{"compound": "tetragonal Sr₇Sb₃O₂", "space_group": "I4/mmm, tetragonal", "method": "r2SCAN+rVV10", "⟨q_Bader⟩(Sr) [e]": 1.36, "⟨q_Bader⟩(Sb) [e]": -2.15, "⟨q_Bader⟩(O) [e]": -1.54}
{"compound": "2H-CuGaO2", "space_group": "P63/mmc", "method": "r2SCAN", "effective mass of conduction electrons within the a–b plane [m_e]": 0.57, "electron mass parallel to the c-axis [m_e]": 0.40}
{"compound": "AgGeNbO5", "space_group": "C2/c", "method": "r2SCAN", "principal component of the electric field gradient at the silver site [×10²¹ V/m²]": 8.38, "Ag quadrupolar asymmetry parameter ηQ": 0.12, "principal component of the electric field gradient at the germanium site [×10²¹ V/m²]": -1.70, "Ge quadrupolar asymmetry parameter ηQ": 0.39, "Ge quadrupolar coupling constant CQ (absolute value) [MHz]": 8.07, "highest-frequency Ge NQR line [MHz]": 1.33}
{"compound": "orthorhombic SrLaAuSeS₂", "space_group": "Cmcm, orthorhombic", "method": "r2SCAN+rVV10", "splitting of the top two valence bands [eV]": 0.00}